First-principles data

[r²SCAN] AgZnAl₂ in R3m, rhombohedral: bulk modulus = 98 GPa
[r2SCAN with the RPA's correction] MgScAlO4 in R3m, neutral O vacancy: energy of a vacancy of O with the RPA's correction = 6.88 eV
[HSE] Bi₂Si₂O₇ in C2/m, monoclinic: formation energy = -2.10 eV/atom
[r2SCAN+rVV10] Ag₂BeSnSe₄ in I-42m, tetragonal: share of the equilibrium shape on {001} = 6.5 %
[r²SCAN] Cu2CdSiS4 in Pmn21, (010) surface: ionization energy = 5.28 eV
[r²SCAN] discandium carbide (Sc₂C) in P-3m1, trigonal: formation energy = -0.55 eV/atom
[GGA-PBEsol] Y5Hf3N8 in R-3m, rich: N: surface energy of the lowest termination of the easiest face at the N-rich limit = 1.23 J/m², work function of the lowest termination of the easiest face at the N-rich limit = 1.71 eV
[r²SCAN] Sc₂Mg₂Co in I4/mmm, tetragonal: largest atomic moment = 1.49 μB, magnetisation = 0.00 T, size of the spin polarisation at Fermi level = 0.00 %, lead of parallel spins over the best other order = -7 meV per magnetic atom
[r2SCAN+rVV10] Bi₂AsSe in R-3m, rhombohedral, (01-15) facet (remark: perhaps lowered by a distortion): surface energy = 0.34 J/m2
[r²SCAN] Fe₂BeSi in I4/mmm, tetragonal, (100) facet: surface energy = 2.06 J/m2
[HSE06, of the electrons alone, at long wavelengths] Hf₂ZrGeO₈ in I-42m, tetragonal: birefringence = 0.060, refractive index = 2.085
[r²SCAN] Mn6N5 in C2/m: density = 6.16 g/cm³, energy above competing phases = 8 meV/atom, cohesive energy = 4.52 eV/atom, states at Fermi level = 0.23 per eV per atom